Task: estimate the r²SCAN+rVV10 result for polar orthorhombic (Pca21) HfO2 with Nd on 6.25% of the cation sites and compensating vacancies on 1.56% of the O sites (clamped to the polar phase's (001) plane at -2% biaxial strain, in its own lowest orientation, one quasi-random Hf30Nd2O63 cell).
Answer: mean Bader charge of Nd 2.20 e, mean Bader charge of Hf 2.72 e and mean Bader charge of O -1.37 e